Pb3 Sr1 (Pm-3m, cubic) was studied in r2SCAN, from the optical spectrum, where its plasma energy of the free electrons equals 4.36 eV.
Cd2 Mg4 Te1 Y2 (I4/mmm, tetragonal) was studied in r2SCAN, from the optical spectrum, where its plasma energy of the free electrons equals 4.86 eV.
Cu4 K1 P2 (R-3m, rhombohedral) was studied in r2SCAN+rVV10, from the optical spectrum, where its plasma energy of the free electrons equals 4.11 eV.
Mg2In (I4/mmm) (wavelength: 633, thickness: 10) was studied in PBEsol, from the optical spectrum, where its plasma energy of the free electrons equals 8.79 eV.
Within r2SCAN, from the optical spectrum, B4 Ca2 Rh5 (Fmmm, orthorhombic) is found to have a plasma energy of the free electrons of 3.49 eV.
Ge1 Pd3 (Pbam, orthorhombic) (wavelength: 800, thickness: 10) was studied in r2SCAN, from the optical spectrum, where its plasma energy of the free electrons equals 3.05 eV.
Li1 Pt2 Zr1 (Fm-3m, cubic) was studied in r2SCAN, from the optical spectrum, where its plasma energy of the free electrons equals 7.20 eV.
Within r2SCAN+rVV10, from the optical spectrum, O1 Ti1 (P-62m, hexagonal) is found to have a plasma energy of the free electrons of 1.93 eV.